Simulation summary

C_N substitutional defect in the TiN(001)/m-HfO2(010)/TiN(001) heterostructure with 3.7 O/nm² in excess, in the interfacial atomic layer of the electrode at interface 1, 5 Ti nearest neighbours, areal density 9.4×10¹³ cm⁻²
functional: PBEsol
remark: one site in one model
charge state of the C atom by Bader charge partitioning: -1.62 e

substitutional C at the O site in an amorphous HfO2 stack between Ti3AlC(001) electrodes, at interface 1, in the electrode monolayer next to the oxide, with 1 Al–defect and 2 Hf–defect bonds, 7.2×10¹³ cm⁻²
functional: LAK
remark: one site in one model; the defect moves or rebonds away from this site
charge state of the C atom by Bader charge partitioning: -2.70 e

C on O's site in a stack of amorphous Al2O3 between Mo(110) electrodes, in the electrode's outer plane at interface 1, at a site bonded to 1 Al + 3 Mo, 8.9×10¹³ per cm²
functional: LAK
remark: one site in one model; the defect moves or rebonds away from this site
charge state of the C atom by Bader charge partitioning: -1.56 e

ZrHfO4 (space group Cmmm), C(O) center, Wyckoff site 4g with 1 Hf and 2 Zr neighbors at an average distance of 2.10 Å
functional: r²SCAN
net atomic charge of C from Bader analysis, defect charge state +4: 1.12 e
net atomic charge of C from Bader analysis, defect charge state +3: 0.53 e
net atomic charge of C from Bader analysis, defect charge state -1: -1.51 e
net atomic charge of C from Bader analysis, defect charge state -2: -1.82 e